DFT results

Calculations on ordered Mg0.5Hg0.5Se [I-42d] with r²SCAN yield a magnetic moment of 0.00 μ_B/atom.

With r2SCANh, we obtain for La4Si2O7Te3 [I41/amd] a magnetic moment of 0.00 μ_B/atom.

With r2SCAN+rVV10, we obtain for Na2ThBr6 [Pnnm] a magnetic moment of 0.00 μ_B/atom.

Calculations on MoGa5 [I4/m] with r²SCAN yield a magnetic moment of 0.00 μ_B/atom.

Calculations on CaAuSi3 [I4mm] with r²SCAN yield a magnetic moment of 0.00 μ_B/atom.

Calculations on LiMnAu [P4/nmm] with r²SCAN yield a magnetic moment of 0.00 μ_B/atom.

Calculations on ZnGaSbTe [Pmc21] with r²SCAN yield a magnetic moment of 0.00 μ_B/atom.

Calculations on Hf2CI2 [P-3m1] with r²SCAN yield a magnetic moment of 0.00 μ_B/atom.

With r²SCAN, we obtain for YCo2Ge [Pnma] a magnetic moment of 0.00 μ_B/atom.

Calculations on WMoN [P-421m] with GGA-PBEsol yield a magnetic moment of 0.00 μ_B/atom.

Calculations on beta-tellurium(IV) oxide [Pbca] with HSE06+D3 yield a magnetic moment of 0.00 μ_B/atom.

Calculations on PdAg3H [P4/mmm] with r²SCAN yield a magnetic moment of 0.00 μ_B/atom.